First-principles data

Within TM, Y4Rh2Co2BC (I4/mmm) (-1.5% uniaxial strain along [001]) is found to have a near-Fermi-level density of states (DOS, window half-width ≈ 0.2 eV) of 0.568 states/eV per atom, a spin polarization near the Fermi level of -15.35 % and a maximum local spin moment of 0.674 μ_B.
Within MS-PBEl, BaLuCuFeO5 (P4mm) (+0.75% uniaxial strain along [110]) (remark: not the ground state) is found to have a near-Fermi-level density of states (DOS, window half-width ≈ 0.2 eV) of 0.127 states/eV per atom, a spin polarization near the Fermi level of 15.23 % and a maximum local spin moment of 3.960 μ_B.
Within BLYP, ScRh4Ga3 (Pmmm) is found to have a near-Fermi-level density of states (DOS, window half-width ≈ 0.2 eV) of 0.311 states/eV per atom.
Within GGA-PBEsol, Co3AgCu2Au2 (R3m) is found to have a near-Fermi-level density of states (DOS, window half-width ≈ 0.2 eV) of 1.054 states/eV per atom, a spin polarization near the Fermi level of -68.77 % and a maximum local spin moment of 1.866 μ_B.
Within DFT-LDA, NbMo4Co (F-43m) (fixed NbFe4Co cell) is found to have a near-Fermi-level density of states (DOS, window half-width ≈ 0.2 eV) of 0.965 states/eV per atom.
ZrGe2 (P6222) was studied in SCAN, where its near-Fermi-level density of states (DOS, window half-width ≈ 0.2 eV) equals 0.370 states/eV per atom.
Within GGA-PBEsol, CsCuAs (C2/m) (-1.5% biaxial strain in the (100) plane, other dimensions held) is found to have a near-Fermi-level density of states (DOS, window half-width ≈ 0.2 eV) of 0.675 states/eV per atom.
Nb2WSe6 (C2/m) was studied in r2SCAN+D3(BJ) (remark: doubtful), where its near-Fermi-level density of states (DOS, window half-width ≈ 0.2 eV) equals 0.281 states/eV per atom.
Y2IrPd3 (R-3m) (external pressure of 4 GPa) was studied in GGA-PBEsol, where its near-Fermi-level density of states (DOS, window half-width ≈ 0.2 eV) equals 0.746 states/eV per atom.
Within rev-vdW-DF2, Ti2ZrSe5Te (P3m1) is found to have a near-Fermi-level density of states (DOS, window half-width ≈ 0.2 eV) of 0.308 states/eV per atom.
CaPdMn (Imma) was studied in HSE (remark: not the ground state), where its near-Fermi-level density of states (DOS, window half-width ≈ 0.2 eV) equals 0.466 states/eV per atom, its spin polarization near the Fermi level equals -45.77 % and its maximum local spin moment equals 4.259 μ_B.
Within r²SCAN, ScWB2 (Amm2) (fixed TiWB2 cell) is found to have a near-Fermi-level density of states (DOS, window half-width ≈ 0.2 eV) of 0.288 states/eV per atom.
Within GGA-PBEsol, Sr2Pd4As3 (I-4m2) is found to have a near-Fermi-level density of states (DOS, window half-width ≈ 0.2 eV) of 0.463 states/eV per atom.
Within GGA-PBEsol, TiMoFe (Imma) is found to have a near-Fermi-level density of states (DOS, window half-width ≈ 0.2 eV) of 1.049 states/eV per atom.
Within GGA-PBEsol, ordered NaSi0.75Ge0.25 (Pmm2) is found to have a near-Fermi-level density of states (DOS, window half-width ≈ 0.2 eV) of 0.268 states/eV per atom.
Within HSE, Nb2PtAg3 (Pmm2) is found to have a near-Fermi-level density of states (DOS, window half-width ≈ 0.2 eV) of 0.322 states/eV per atom.
HfLi4Zn (F-43m) was studied in OFR2, where its near-Fermi-level density of states (DOS, window half-width ≈ 0.2 eV) equals 0.357 states/eV per atom.
Within DFT-LDA, NbNi4 (R-3m) is found to have a near-Fermi-level density of states (DOS, window half-width ≈ 0.2 eV) of 1.655 states/eV per atom, a spin polarization near the Fermi level of -52.59 % and a maximum local spin moment of 0.552 μ_B.
Within SCAN, Sc3CoPt2 (P4/mmm) (-1.5% biaxial strain in the (001) plane) is found to have a near-Fermi-level density of states (DOS, window half-width ≈ 0.2 eV) of 0.450 states/eV per atom.
Within r²SCAN, Hf4Ni3 (P6/mmm) is found to have a near-Fermi-level density of states (DOS, window half-width ≈ 0.2 eV) of 0.738 states/eV per atom, a shear modulus (VRH average) of 65.99 GPa, an E_Hill of 172.7 GPa, a stiffness matrix element C11 of 274.0 GPa, a stiffness matrix element C12 of 94.15 GPa and a stiffness matrix element C13 of 95.20 GPa.
Within DFT-LDA, YAu2Al (Fm-3m) is found to have a near-Fermi-level density of states (DOS, window half-width ≈ 0.2 eV) of 0.410 states/eV per atom.
MoPSb (Cmc21) (under biaxial strain of -2.4% in the (100) plane, other dimensions fixed) was studied in DFT-LDA, where its near-Fermi-level density of states (DOS, window half-width ≈ 0.2 eV) equals 0.233 states/eV per atom.
CrH3 (Pm-3m) was studied in rMS-RPBEl, where its near-Fermi-level density of states (DOS, window half-width ≈ 0.2 eV) equals 0.182 states/eV per atom, its Fermi-surface average of vF equals 5.079 10⁵ m/s, its spin polarization near the Fermi level equals -37.76 % and its maximum local spin moment equals 2.705 μ_B.
Within OFR2, Hf6CoSe2 (P-62m) is found to have a near-Fermi-level density of states (DOS, window half-width ≈ 0.2 eV) of 0.523 states/eV per atom.
Within r2SCAN+rVV10, Mo3Nb7 (C2/m) (on the lattice of Ta3Nb7) is found to have a near-Fermi-level density of states (DOS, window half-width ≈ 0.2 eV) of 1.011 states/eV per atom.
Within OFR2, LaPt3Ge (P4mm) is found to have a near-Fermi-level density of states (DOS, window half-width ≈ 0.2 eV) of 0.567 states/eV per atom.
Within r2SCAN+rVV10, MgIrRuNiC (Pmmm) is found to have a near-Fermi-level density of states (DOS, window half-width ≈ 0.2 eV) of 0.791 states/eV per atom.
NiAu (Pm-3m) was studied in r2SCAN+SOC, where its near-Fermi-level density of states (DOS, window half-width ≈ 0.2 eV) equals 1.206 states/eV per atom.
Fe (R-3m) was studied in GGA-PBEsol, where its near-Fermi-level density of states (DOS, window half-width ≈ 0.2 eV) equals 1.296 states/eV per atom and its Fermi-surface average of vF equals 3.095 10⁵ m/s.
Ir6NiRu (Cmmm) (+1.2% isotropic strain within the (001) plane) was studied in r²SCAN (remark: doubtful: the average over energy may be far from the value at the Fermi level itself, and can even change the other way), where its near-Fermi-level density of states (DOS, window half-width ≈ 0.2 eV) equals 1.098 states/eV per atom.
ordered NiWSi1.5Ge0.5 (P4mm) ([100]–[001] shear strain: +3%) was studied in optB88-vdW, where its near-Fermi-level density of states (DOS, window half-width ≈ 0.2 eV) equals 0.748 states/eV per atom.
HfZr2N (Cmc21) was studied in v2-sregTM, where its near-Fermi-level density of states (DOS, window half-width ≈ 0.2 eV) equals 0.653 states/eV per atom.